DFT results

Crystal; Space group; System; Theory; Remark; Result
Cd2LaZn3; P6/mmm; in the Mg2LaZn3 lattice; r²SCAN; -; product of resistivity and electron mean free path along the c direction 15.51 10⁻¹⁶ Ω m²
In6NP2As3; P3m1; biaxial ε∥ = -2%, (0001) plane; r²SCAN; -; "a-axis length 4.065 angstrom; c 20.62 angstrom; ρ_calc 5.569 g/cm3; average distance from each atom to its closest neighbor 2.469 angstrom; smallest first-neighbour distance of indium 2.167 angstrom; longest center-to-vertex distance in the In coordination polyhedron 2.627 angstrom"
D019 WCo3; P63/mmc; -3% strain applied along the [0001] axis; HSE06; -; computed E_gap 0.00 eV
TaInS2; P-6m2; -; r²SCAN; doubtful: two programs disagree under PBEsol; "phonon resistivity ρph perpendicular to c at T = 300 K 40.60 μΩ·cm; c-axis ρe-ph at 300 K 54.38 μΩ·cm; electron-phonon coupling strength λ 0.574"
antiperovskite Mg3NBi; -; -; HSE06; -; computed smallest direct gap 1.445 eV
MoNi2Cu; P4/mmm; -; GGA-PBEsol; -; "C33 256.3 GPa; C44 144.6 GPa; Drude ħω_p (rms average over x, y and z) 5.674 eV; free-carrier plasma energy in the ab plane 5.830 eV; Drude plasma frequency for light polarized along c 5.348 eV; (ρλ)_avg over directions 8.570 10⁻¹⁶ Ω m²"
Ti3Ga5; Pmmm; -; GGA-PBEsol; -; incompressibility 118 GPa
Cu7Al; Fm-3m; -; GGA-PBEsol; -; cell volume per atom 11.7 A^3/atom